r²SCAN+U run on Mg3Mn2O8 (#64), evaluated at temperature T = 300 K finished: size of cubic forces relative to harmonic forces in per cent for classical thermal motion = 17, 4ph percentage of the scattering rate of heat-carrying modes = 4, Wigner coherence term as a percentage of total κL = 7
r²SCAN+rVV10 run on As4BaSr2 (#43), evaluated at temperature T = 600 K finished: size of cubic forces relative to harmonic forces in per cent for classical thermal motion = 30, 4ph percentage of the scattering rate of heat-carrying modes = 9, Wigner coherence term as a percentage of total κL = 23